Simulation summary

Calculations on Ge2SiAs3 (space group C2/m) with r2SCAN+rVV10 shifted to the HSE06 gap yield a refractive index at long wavelengths of 3.42, an electronic permittivity of 11.7, a refractive index at 589 nm of 4.03, a birefringence at long wavelengths of 0.124, a birefringence at 589 nm of 0.358 and an onset of direct absorption at 1 per μm of 1.57 eV.
Calculations on SrCrVO5 (space group C2/c) with r2SCAN+U shifted to the HSE06 gap yield a refractive index at long wavelengths of 2.12, an electronic permittivity of 4.48, a refractive index at 589 nm of 2.22, a birefringence at long wavelengths of 0.128, a birefringence at 589 nm of 0.154 and an onset of direct absorption at 1 per μm of 2.58 eV.
Calculations on Pb2WO5 (space group C2/m) with r2SCAN shifted to the HSE06 gap yield a refractive index at long wavelengths of 2.09, an electronic permittivity of 4.35, a refractive index at 589 nm of 2.15, a birefringence at long wavelengths of 0.081, a birefringence at 589 nm of 0.091 and a Abbe number of 26.
Calculations on Rb2KMn3Br9 (space group R-3m) with r2SCAN+U+rVV10 shifted to the HSE06 gap yield a refractive index at long wavelengths of 1.83, an electronic permittivity of 3.36, a refractive index at 589 nm of 1.88, a birefringence at long wavelengths of 0.011, a birefringence at 589 nm of 0.011 and a Abbe number of 29.
Calculations on Pb2Cm2O7 (space group Fd-3m) with r2SCAN shifted to the HSE06 gap yield a refractive index at long wavelengths of 2.24, an electronic permittivity of 5.00, a refractive index at 589 nm of 2.37, an onset of direct absorption at 1 per μm of 2.29 eV, a calculated onset above band gap of 0.68 eV and an onset of direct absorption at 10 per μm of 3.68 eV.
Calculations on NaCa2ReO6 (space group P2_1/c) with r2SCAN shifted to the HSE06 gap yield a refractive index at long wavelengths of 2.14, an electronic permittivity of 4.58, a refractive index at 589 nm of 2.24, a birefringence at long wavelengths of 0.042, a birefringence at 589 nm of 0.052 and a Abbe number of 15.
Calculations on BiCu2InSe4 (space group I-42m) with r2SCAN+rVV10 shifted to the HSE06 gap yield a refractive index at long wavelengths of 3.13, an electronic permittivity of 9.77, a refractive index at 589 nm of 4.04, a birefringence at long wavelengths of 0.114, a birefringence at 589 nm of 0.212 and an onset of direct absorption at 1 per μm of 1.66 eV.
With r2SCAN shifted to the HSE06 gap, we obtain for NH4CsCl2 (space group I4_1/amd) a refractive index at long wavelengths of 1.55, an electronic permittivity of 2.41, a refractive index at 589 nm of 1.57, a birefringence at long wavelengths of 0.016, a birefringence at 589 nm of 0.017 and a Abbe number of 46.
With r2SCAN shifted to the HSE06 gap, we obtain for Ac2O3 (space group P-3m1) a refractive index at long wavelengths of 2.01, an electronic permittivity of 4.02, a refractive index at 589 nm of 2.04, a birefringence at long wavelengths of 0.009, a birefringence at 589 nm of 0.010 and a Abbe number of 40.
Calculations on Tl3MgNi2F9 (space group P-3m1) with r2SCAN+U shifted to the HSE06 gap yield a refractive index at long wavelengths of 1.81, an electronic permittivity of 3.27, a refractive index at 589 nm of 1.84, a birefringence at long wavelengths of 0.000, a birefringence at 589 nm of 0.000 and a Abbe number of 36.
Calculations on ordered Sr2NI0.5Cl0.5 (space group R-3m) with r2SCAN+rVV10 shifted to the HSE06 gap yield a refractive index at long wavelengths of 2.15, an electronic permittivity of 4.60, a refractive index at 589 nm of 2.27, a birefringence at long wavelengths of 0.034, a birefringence at 589 nm of 0.040 and a Abbe number of 11.
With r2SCAN shifted to the HSE06 gap, we obtain for AgPdInF6 (space group P4_2nm) a refractive index at long wavelengths of 1.66, an electronic permittivity of 2.74, a refractive index at 589 nm of 1.72, a birefringence at long wavelengths of 0.015, a birefringence at 589 nm of 0.012 and a Abbe number of 8.1.
Calculations on Rb3BiO3 (space group P2_13) with r2SCAN shifted to the HSE06 gap yield a refractive index at long wavelengths of 1.81, an electronic permittivity of 3.26, a refractive index at 589 nm of 1.86, a Abbe number of 20, an onset of direct absorption at 1 per μm of 4.31 eV and a calculated onset above band gap of 0.00 eV.
Calculations on C12H12O7 (space group P-1) with r2SCAN+rVV10 shifted to the HSE06 gap yield a refractive index at long wavelengths of 1.74, an electronic permittivity of 3.02, a refractive index at 589 nm of 1.78, a birefringence at long wavelengths of 0.391, a birefringence at 589 nm of 0.453 and a Abbe number of 20.
With r2SCAN+rVV10 shifted to the HSE06 gap, we obtain for LiIn2AsSe2 (space group I-4m2) a refractive index at long wavelengths of 2.67, an electronic permittivity of 7.13, a refractive index at 589 nm of 2.97, a birefringence at long wavelengths of 0.028, a birefringence at 589 nm of 0.007 and an onset of direct absorption at 1 per μm of 1.52 eV.
With r2SCAN+rVV10 shifted to the HSE06 gap, we obtain for CsLi2P (space group Pmmn) a refractive index at long wavelengths of 2.35, an electronic permittivity of 5.53, a refractive index at 589 nm of 2.71, a birefringence at long wavelengths of 0.167, a birefringence at 589 nm of 0.313 and an onset of direct absorption at 1 per μm of 2.22 eV.